Simulation summary

When a single Pb adatom on clean TiN(100) is calculated with r2SCAN+rVV10 (remark: the program warned about an electronic state), the shortest distance to an N atom at the transition state of the lowest-barrier hop is 2.65 Å, the height above the topmost atom of the clean surface at the saddle point of the lowest-barrier hop is 2.21 Å, the q_Bader at the saddle point of the easiest hop is 0.04 e and the adatom local spin magnetic moment, magnitude, by Hirshfeld analysis at the saddle of the minimum-barrier hop is 0.00 μB.